Calculated properties

The etch step (*Si)SiH(OH)2 + HCl(g) → *SiH + SiHCl(OH)2(g) (HCl breaking the last Si-Si back bond) on (111)-oriented silicon in which every top surface atom carries one H atom (1.15 nm² cell) was studied in r2SCAN+rVV10 (remark: its k-points omit Γ, so the gap may be too wide), where its vacuum-referenced energy of the slab's lowest unoccupied state after reaction and desorption of any volatile product equals -3.62 eV.
Within HSE06-D3(BJ)//r2SCAN+rVV10, the etch step (*O)2SiF(OH) + HF(g) → (*O)2SiF2 + H2O(g) (HF replacing OH) on geminal-silanol-terminated α-quartz SiO2(0001) (9.7 OH nm⁻²) (1.44 nm² cell) is found to have a vacuum-referenced energy of the slab's lowest unoccupied state after reaction and desorption of any volatile product of -1.70 eV.